Q: What does transition-state theory on rev-vdW-DF2//r2SCAN+rVV10 give for the reaction [C6H6N]* + Hf(OiPr)4 → OiPr* + [C6H6N]Hf(OiPr)3 (Hf(OiPr)4 = tetraisopropoxohafnium) at a full inhibitor layer of aniline (bound by aniline → C6H6N* + ½ H2; 5.4 per nm²) on clean Cu(111) (at a gas pressure of 10 Pa, in a 1.48 nm² simulation cell) (remark: not checked against measurements; a surface atom is drawn up, over an unknown barrier; with estimated vibrations)?
A: The Arrhenius-form activation energy for release of the gaseous product from the surface at 250 °C is 1.47 eV and the 250 °C desorption rate constant of the gaseous product, as log10(k/s⁻¹) is 5.1.

Q: What does scalar-relativistic CCSD(T) give for the krypton–zirconium neutral-atom pair in isolation (head-on impact, CM-frame energies, lowest electronic state obtained) (remark: not checked against measurements)?
A: The distance of closest approach at 1 eV is 2.448 Å, the distance of closest approach at 3 eV is 2.136 Å, the distance of closest approach at 10 eV is 1.810 Å, the distance of closest approach at 30 eV is 1.503 Å, the distance of closest approach at 100 eV is 1.179 Å and the distance of closest approach at 300 eV is 0.896 Å.

Task: estimate the HISS result for interstitial Ta in monoclinic HfO2 [P21/c] (net spin 1 μB at charge +4 and 0 μB at charge +3) (remark: the spin is unsure; an unsure charge correction; the host also self-traps holes; such values missed their lab check).
Answer: photoluminescence linewidth at 0 K for recombination of a valence-band hole with the defect in charge state +3 0.50 eV

Q: What does r2SCAN ΔSCF on HSE06 geometries give for an O atom (bonded to 4 Al at 1.78 to 2.03 Å; 1.5 Å into the amorphous Al2O3 from the interface) in a stack of orthorhombic HfO2(100) on amorphous Al2O3 (remark: atoms' shifts narrowly missed their lab check; one small model of the interface; the band offset between the layers probably has the wrong sign)?
A: The ΔBE(O 1s) vs. the o-HfO2 interior mean is 0.49 eV.

Q: What does r2SCAN+rVV10 give for one potassium atom on free-standing graphene with a six-atom hole (one ring) whose 6 rim atoms each carry one hydrogen atom (remark: this method missed its lab check)?
A: The adsorption energy at the most stable site, relative to the isolated atom (positive = bound) is 1.39 eV, the energy of the transition state for crossing the sheet, with the free atom as zero is 0.50 eV, the formation energy at the most stable site, referenced to bulk K is -0.47 eV, the saddle-point energy for K permeation through the sheet, relative to bulk K is 1.42 eV, the energy of the lowest-energy site referenced to the adatom on the pristine sheet is 0.07 eV and the relative energy of the pass-through transition state (zero: adatom on pristine sheet) is 1.96 eV.

Q: What does transition-state theory with Eckart tunneling on PW6B95-D3(BJ)//ωB97X-D3(BJ) give for the gas-phase reaction MoF6 + Si(NH2)4 → Mo(NH2)F5 + SiF(NH2)3 (second reactant: a molecular model of an amino group; surface modeled: silicon nitride) (remark: not checked against measurements)?
A: The log10 k at 100 °C (high-pressure limit, k in cm³ molecule⁻¹ s⁻¹) is -17.3, the log10 k at 200 °C (high-pressure limit, k in cm³ molecule⁻¹ s⁻¹) is -16.9, the log10 k at 300 °C (high-pressure limit, k in cm³ molecule⁻¹ s⁻¹) is -16.6 and the log10 k at 400 °C (high-pressure limit, k in cm³ molecule⁻¹ s⁻¹) is -16.5.

Task: estimate the r2SCAN-D4//PBE0-D3(BJ) result for gaseous Co(dmae)2 (dmae: 2-dimethylaminoethoxo).
Answer: energy of the quartet relative to the doublet 45.7 kJ/mol

Task: estimate the DFT (r2SCAN) result for the Al vacancy in OsAl [Pm-3m].
Answer: relaxation volume V_rel calculated with a supercell of 108 lattice sites -6.3 Å3

Task: estimate the r2SCAN+rVV10 result for trichloro(cyclopentadienyl)hafnium adsorbed on a full inhibitor layer of acetylacetone (enol) (bound by Hacac → C5H7O2* + ½ H2; 2.7 per nm²) on clean W(110) (in-plane cell area 1.48 nm²).
Answer: nearest-neighbor distance from the molecule's Cl to inhibitor H 2.83 Å, vertical position of the precursor's Hf atom relative to the topmost non-hydrogen atom of the unperturbed layer, positive above 3.5 Å and adsorbate net charge from Bader analysis 0.00 e

Task: estimate the LAK + Landauer transport result for the C54 TiSi2(001) / 7.7 C atoms per nm² / bcc Mo(110) junction (written from lowest layer to highest, supercell of 4:11 surface cells, strained by no more than 2%, each crystal's close-packed rows at 13° to those just beneath, a-axis shortest, c-axis longest) (remark: the same calculation in r2SCAN missed its lab check on sharp joins of pure metals; an idealized interface; a lower structure may exist).
Answer: area-normalized resistance 2.02 fΩ m², mean electron reflection coefficient for incidence from the bottom TiSi2 layer 45.2 %, mean electron reflection probability for incidence from the upper Mo 73.4 % and area-normalized Landauer conductance 0.2929 ×10¹⁵ S/m²

Q: What does ωB97X-D3(BJ) give for the transition state of the gas-phase ligand exchange RhCl(CO)2 + SiH(CH3)3 → RhH(CO)2 + SiCl(CH3)3 (singlet path, step 2 of 2)?
A: The distance between the Rh and Cl atoms whose bond is broken in the reaction is 2.41 Å, the Mayer bond index of the Rh-Cl bond that the reaction cleaves is 0.52, the distance between the Si and H atoms whose bond is broken in the reaction is 3.70 Å, the Mayer bond index of the Si-H bond that the reaction cleaves is 0.00, the d(Rh–H) for the bond formed by the reaction is 1.57 Å and the MBO of the Rh–H bond that forms in the reaction is 0.89.

Q: What does harmonic transition-state theory on r2SCAN+rVV10//rev-vdW-DF2 give for the elementary step WO2I* + * → WOI* + O* on tetragonal WSi2(112) with Si termination (remark: the same calculation in rev-vdW-DF2 missed its lab check on barriers; the saddle has no imaginary mode on a rigid slab)?
A: The 200 °C forward rate constant, log10(k/s⁻¹) is -0.8, the 300 °C forward rate constant, log10(k/s⁻¹) is 1.6 and the 400 °C forward rate constant, log10(k/s⁻¹) is 3.2.

Task: estimate the transition-state theory on HSE06-D3(BJ)//r2SCAN+rVV10 result for the reaction O-H* + HfBr4 → O-HfBr3* + HBr (first ligand exchange) on OH-terminated α-cristobalite SiO2(101), 4.9 single SiOH/nm² (in-plane supercell area 1.63 nm²) (remark: r2SCAN+rVV10 missed its lab check on barriers; a lower path may exist).
Answer: log10 of the reaction rate per free site in s⁻¹ from the gas at 1 Torr and 400 °C 3.6, log10 of the rate coefficient in s⁻¹ for crossing the barrier out of the adsorbed state at 100 °C 4.8, log10 of the rate coefficient in s⁻¹ for crossing the barrier out of the adsorbed state at 200 °C 6.4, log10 of the rate coefficient in s⁻¹ for crossing the barrier out of the adsorbed state at 300 °C 7.5 and log10 of the rate coefficient in s⁻¹ for crossing the barrier out of the adsorbed state at 400 °C 8.3

Task: estimate the scalar-relativistic MP2 result for the beryllium–yttrium neutral-atom pair in isolation (energies in the center-of-mass system, classical scattering by the repulsive branch of the lowest state identified) (remark: not checked against measurements; less sure, as one determinant describes the pair poorly).
Answer: momentum-transfer cross section at 100 eV 2.35 Å², momentum-transfer cross section at 300 eV 1.22 Å², momentum-transfer cross section at 1000 eV 0.522 Å² and momentum-transfer cross section at 3000 eV 0.204 Å²

Task: estimate the DFT (r2SCAN) result for InP (F-43m) with Cd on 3.7% of the In sites (7.3×10²⁰ cm⁻³) (periodic array of neutral dopants, at the undoped r2SCAN+rVV10 lattice, no spin-orbit coupling) (remark: the same calculation in HSE06 missed its lab check).
Answer: computed doping-induced change in the separation of the host-like conduction and valence band edges -0.035 eV

Q: What does DD-PBE0 on HSE06 geometries give for a complex of Al at the Si position and the O vacancy in sinoite (disilicon dinitride oxide) (charge 0, spin 1/2, about C1 symmetry, nucleus: Al with 3 N at 1.79 to 1.80 Å, part of the defect, 3.14 Å from the atom with the most spin) (remark: this charge is never the stable one; the isotropic part lacks core polarization)?
A: The isotropic component of the aluminum-27 hyperfine interaction is 63.9 MHz and the axial part b of the aluminum-27 hyperfine interaction (A∥ = A_iso + 2b) is 12.0 MHz.

Task: estimate the rev-vdW-DF2 result for coherently strained V on Ir(100) (remark: the same calculation in r2SCAN+rVV10 missed its lab check on wetting; the program warned about an electronic state).
Answer: adsorption energy per atom of the first monolayer, free-atom reference (positive = exothermic) 5.98 eV

Q: What does transition-state theory on rev-vdW-DF2//r2SCAN+rVV10 give for the reaction Hf(OiPr)4 → Hf(OiPr)3* + OiPr* (Hf(OiPr)4 = tetraisopropoxohafnium) at a full inhibitor layer of butanethiol (bound by BuSH → C4H9S* + ½ H2; 5.7 per nm²), less one molecule per cell, on clean Ru(0001) (at a gas pressure of 10 Pa, in a 1.57 nm² simulation cell) (remark: not checked against measurements; from a constrained structure, not a true saddle; the final products' energy is unknown; with estimated vibrations)?
A: The log10(r_net / s⁻¹) per site at 150 °C, competing reactions neglected is -44.2, the log10(r_net / s⁻¹) per site at 250 °C, competing reactions neglected is -36.8 and the log10(r_net / s⁻¹) per site at 350 °C, competing reactions neglected is -31.7.

Q: What does optB88-vdW//r2SCAN+rVV10 give for the reaction O-H* + MoOCl4 → O-MoOCl3* + HCl at a full inhibitor layer of aniline (bound by aniline + OH* → C6H6N* + H2O; 4.5 per nm²), less one molecule per cell, on a-Al2O3 (7.2 OH/nm²) (in-plane cell area 1.11 nm²) (remark: not checked against measurements; from a constrained structure, not a true saddle; one patch of a glass that a learned potential made; the slab has a lower form; the true top may be higher)?
A: The apparent barrier (transition state vs. separated reactants) is 0.58 eV, the activation energy from the adsorbed state is 1.86 eV and the ΔETS, inhibited minus uninhibited surface, each at its best site is 1.78 eV.

Task: estimate the LAK result for LuNiGa4 [Cmcm] (after r2SCAN structural relaxation, unit cell with a < c < b).
Answer: Sharvin conductance per unit area through the (001) plane 0.510 ×10¹⁵ S/m², Sharvin conductance per unit area through the (100) plane 0.581 ×10¹⁵ S/m², Sharvin conductance per unit area through the (010) plane 0.343 ×10¹⁵ S/m², Sharvin conductance per unit area through the (110) plane 0.567 ×10¹⁵ S/m², Sharvin conductance per unit area through the (101) plane 0.562 ×10¹⁵ S/m² and Sharvin conductance per unit area through the (011) plane 0.483 ×10¹⁵ S/m²

Task: estimate the binary-encounter-Bethe (BEB) theory on Hartree-Fock orbitals with an ωB97M-V threshold result for gaseous YH(vinyl)2 (name: hydridodivinylyttrium) (remark: not checked against measurements; Hartree-Fock's electronic state may differ from DFT's).
Answer: σ_ion (total, electron impact, 70 eV) 14.8 Å², σ_ion (total, electron impact, 100 eV) 14.2 Å², σ_ion (total, electron impact, 200 eV) 11.0 Å², σ_ion (total, electron impact, 500 eV) 6.35 Å² and σ_ion (total, electron impact, 1000 eV) 3.83 Å²

Q: What does DFT (r2SCAN) give for an O atom (bonded to 4 In; 3.59 Å from the defect) at interstitial H (charge -1; as H on metal; nearest metals Zn at 1.7 Å, In at 1.8 Å, Zn at 2.7 Å, Zn at 2.8 Å and Zn at 2.8 Å) in amorphous In-Zn oxide (In:Zn = 1:1) (remark: such values missed their lab check; a learned potential made the glass; usually not the lowest form at this charge)?
A: The NQCC C_Q for ¹⁷O is 2.56 MHz and the electric field gradient asymmetry parameter is 0.75.

Q: What does ωB97M-V//ωB97X-D3(BJ) give for the process e⁻ + As(OH)3 → As(OH)2⁻ + OH (DEA, gas phase) (remark: not checked against measurements)?
A: The minimum energy thermochemically required for the reaction at 0 K is 3.11 eV.

Q: What does rev-vdW-DF2 give for the reaction SiC* → C* + Si* on Ru/Si-terminated CsCl-type RuSi(110) (remark: this method missed its lab check)?
A: The Ea from the adsorbed reactant is 0.61 eV.